Simulation summary

Within r2SCAN+rVV10//rev-vdW-DF2, an adlayer of MoO3 on Mo(111) (1.2 nm² cell) (remark: not checked against measurements; at best metastable in rev-vdW-DF2) is found to have an adsorption energy per adsorbate averaged over the adlayer, 5.0 per square nanometre, negative if bound of -6.75 eV. Within optB88-vdW//rev-vdW-DF2, CH3 on Ir(100) (slab area 1.19 × 10⁻¹⁴ cm² per cell) (remark: a forced packing, past saturation) is found to have an adsorption energy per adsorbate averaged over the adlayer, 10.9 per square nanometre, negative if bound of -1.88 eV and an adsorption energy per adsorbate averaged over the adlayer, 11.8 per square nanometre, negative if bound of -1.68 eV. Within r2SCAN+rVV10//rev-vdW-DF2, AlF on Rh(100) (slab area 1.16 × 10⁻¹⁴ cm² per cell) (remark: not checked against measurements) is found to have an adsorption energy per adsorbate averaged over the adlayer, 0.9 per square nanometre, negative if bound of -4.21 eV, an adsorption energy per adsorbate averaged over the adlayer, 3.4 per square nanometre, negative if bound of -4.58 eV, an adsorption energy per adsorbate averaged over the adlayer, 6.9 per square nanometre, negative if bound of -4.59 eV, an adsorption energy per adsorbate averaged over the adlayer, 8.6 per square nanometre, negative if bound of -4.55 eV, an adsorption energy per adsorbate averaged over the adlayer, 10.3 per square nanometre, negative if bound of -4.54 eV and an adsorption energy per adsorbate averaged over the adlayer, 11.2 per square nanometre, negative if bound of -4.48 eV.